Calculated properties

Tl3TaO4 in P6_3, #173 | HSE06 | calculated direct gap E_g^dir 3.90 eV | calculated SOC-corrected band gap 3.47 eV
Co2Cr3O12 in P2_13, #198 | HSE06 | calculated direct gap E_g^dir 3.07 eV
Cs4Ta2S11 in Pca21 | HSE06 | calculated direct gap E_g^dir 2.66 eV
Tl4TiS4 in P2_1/m, #11 | HSE06 | calculated direct gap E_g^dir 2.40 eV